Computed values

DFT (r2SCAN) run on γ-Li3PO4 finished: P 3p orbital occupancy per atom = 1.1, occupied P 3p band centre relative to the VBM = -4.57 eV, O 2p orbital occupancy per atom = 5.2, occupied O 2p band centre relative to the VBM = -2.22 eV
hybrid DFT (HSE06) run on monoclinic Ac(OH)2Br (P21/m, No. 11) finished: calculated band gap = 5.77 eV
DFT (r2SCAN) run on cubic PdPt2Se4 (Fd-3m, No. 227) finished: g(E_F) = 0.18 per eV per atom
r2SCAN+U run on trigonal AcNpHfO6 (P-31c, No. 163) finished: net spin moment = 0.22 μB per atom